With r2SCAN, against HSE06's band edges, we obtain for the point defect Ag_i in orthorhombic O4SnZr (space group Cmmm, #65) a trap depth of the deepest defect level, relative to the nearest band edge of 1.63 eV.
With r2SCAN+rVV10, against HSE06's band edges, we obtain for the point defect H_i in cubic MgSc2Te4 (space group Fd-3m, #227) a trap depth of the deepest defect level, relative to the nearest band edge of 0.34 eV, a donor ionisation energy (E_C − E_D) of 0.34 eV and an acceptor ionization energy of 0.79 eV.
With r2SCAN, against HSE06's band edges, we obtain for the point defect Mg_i in triclinic CuO8TbW2 (space group P-1, #2) (remark: 4f levels left out) a trap depth of the deepest defect level, relative to the nearest band edge of 1.02 eV.
With r2SCAN+rVV10, against HSE06's band edges, we obtain for Cl on S's site in Sb3AsS6 (space group Pmc21) a trap depth of the deepest defect level, relative to the nearest band edge of 0.13 eV, a dopant donor ionization energy E_C − E_D of 0.13 eV and an acceptor ionization energy of 1.32 eV.